Calculated properties

* wurtzite GaN in P6_3mc, #186, nearest-neighbor Cd_Ga–Mn_Ga pair, charge -1, spin 2, about Cs symmetry: HSE net spin on all the Cd atoms 0.00 electrons, net spin on all the Ga atoms 0.10 electrons, net spin on all the Mn atoms 3.82 electrons, net spin on all the N atoms 0.08 electrons